formula; space group; case; experiment; theory; calculated E_g^QP (G₀W₀) [eV]
rhombohedral NbTeI; R3m, rhombohedral; -; -; derived from G0W0 from r2SCAN; 1.01
monoclinic La₂TiO₃S₂; Cm, monoclinic; -; -; derived from G0W0 from r2SCAN; 3.67
monoclinic LuAs₂P₃; P2₁/m, monoclinic; gap: G0W0, wavelength: 1064, thickness: 500; -; derived from G0W0 from r2SCAN; 0.61
Li3LaSbP; P2/m; -; -; derived from G0W0 from r2SCAN; 0.56
orthorhombic La₂O₂S; Amm2, orthorhombic; -; -; derived from G0W0 from r2SCAN; 4.37
tetragonal calcium magnesium germanide (CaMgGe); P4/nmm, tetragonal; -; -; derived from G0W0 from r2SCAN; 0.65
HfGeAs2Te6; Cm; gap: G0W0, wavelength: 1064, thickness: 500; -; derived from G0W0 from r2SCAN; 0.56
corundum-type In₂O₃; R3̄c, rhombohedral; -; optical gap 3.7 eV (corundum (α)); derived from G0W0 from r2SCAN; 2.99
ScAsP4; P21/m; -; -; derived from G0W0 from r2SCAN; 0.73
orthorhombic Nb₂TeSI₂; Imm2, orthorhombic; gap: G0W0, wavelength: 1064, thickness: 500; -; derived from G0W0 from r2SCAN; 0.68
hexagonal lanthanum magnesium tin hydride (LaMgSnH); P6̄m2, hexagonal; -; -; derived from G0W0 from r2SCAN; 0.61
monoclinic barium thorium telluride (BaThTe₄); P2₁, monoclinic; gap: G0W0, wavelength: 1064, thickness: 500; -; derived from G0W0 from r2SCAN; 0.39
alpha-GeTe; -; -; optical gap 0.8 eV (crystalline, approximate absorption edge, probably Burstein-shifted above the true gap); derived from G0W0 from r2SCAN; 0.72
tetragonal Sr₂La₃N₃H₄; I4/mmm, tetragonal; -; -; derived from G0W0 from r2SCAN; 0.97
tetragonal ordered CaMgGe₀.₅Si₀.₅; P4mm, tetragonal; -; -; derived from G0W0 from r2SCAN; 0.62